Calculated properties

## ordered Sr$_{0.25}$Ca$_{0.75}$HfO$_3$ (Pm)
r²SCAN results
mean Sr Bader volume: 15.6 Å³
mean Ca Bader volume: 11.9 Å³
mean Hf Bader volume: 9.8 Å³
mean O Bader volume: 14.0 Å³

## Sc$_2$HfNiIr$_2$Al$_3$ (Amm2)
r²SCAN results
mean Sc Bader volume: 10.4 Å³
mean Hf Bader volume: 13.4 Å³
mean Ni Bader volume: 26.0 Å³
mean Ir Bader volume: 30.1 Å³
mean Al Bader volume: 9.4 Å³

## Mg$_2$TiIr$_2$ (Cmmm)
r²SCAN results
mean Mg Bader volume: 10.1 Å³
mean Ti Bader volume: 8.3 Å³
mean Ir Bader volume: 28.7 Å³

## KLiIn2Br8 (I-4m2)
r²SCAN+rVV10 results
mean K Bader volume: 20.5 Å³
mean Li Bader volume: 5.2 Å³
mean In Bader volume: 19.3 Å³
mean Br Bader volume: 43.5 Å³

## PdSe$_2$Br$_6$ (P-1)
r²SCAN+rVV10 results
mean Pd Bader volume: 19.4 Å³
mean Se Bader volume: 22.0 Å³
mean Br Bader volume: 34.5 Å³

## SrCa$_2$PdN (P4/mmm)
r²SCAN results
mean Sr Bader volume: 20.0 Å³
mean Ca Bader volume: 15.4 Å³
mean Pd Bader volume: 46.9 Å³
mean N Bader volume: 20.0 Å³

## La$_2$IrGe$_3$ (P6/mmm)
r²SCAN results
mean La Bader volume: 22.2 Å³
mean Ir Bader volume: 26.6 Å³
mean Ge Bader volume: 22.2 Å³

## LaY3Se6 (P21/m)
r²SCAN+rVV10 results
mean La Bader volume: 21.6 Å³
mean Y Bader volume: 15.3 Å³
mean Se Bader volume: 33.7 Å³

## Sr$_3$Ag$_7$Zn$_2$ (R-3m)
r²SCAN results
mean Sr Bader volume: 20.3 Å³
mean Ag Bader volume: 24.3 Å³
mean Zn Bader volume: 17.2 Å³

## BaAgP (P2$_1$3)
r²SCAN+rVV10 results
mean Ba Bader volume: 28.2 Å³
mean Ag Bader volume: 24.6 Å³
mean P Bader volume: 26.7 Å³

## Ca$_2$Ag$_2$In (C2/c)
r²SCAN results
mean Ca Bader volume: 15.6 Å³
mean Ag Bader volume: 29.6 Å³
mean In Bader volume: 34.9 Å³

## Y$_6$CSe$_2$S$_3$ (C2/m)
r²SCAN results
mean Y Bader volume: 15.4 Å³
mean C Bader volume: 22.0 Å³
mean Se Bader volume: 30.2 Å³
mean S Bader volume: 27.9 Å³